Calculations on TiBr4 adsorbed on Al-terminated γ-TiAl(110) precovered with 17.5 Al per nm² (supercell area of 1.37 nm²) with rev-vdW-DF2 yield a minimum bond length from adsorbed-species titanium to surface aluminum of 2.80 Å, a minimum bond length from adsorbed-species bromine to surface aluminum of 2.47 Å and an intramolecular Ti–Br bond length of the adsorbed species of 2.65 Å.